* ordered ZnHf0.5Zr0.5O3 (R3): PBEsol energy of mixing from ZnZrO3 and ZnHfO3 in the R3c structure 0.428 meV/atom
* ordered ZnHf0.25Zr0.75O3 (R3): PBE (remark: doubtful: it includes the strain energy of another functional's geometry) energy of mixing from ZnZrO3 and ZnHfO3 in the R3c structure 0.221 meV/atom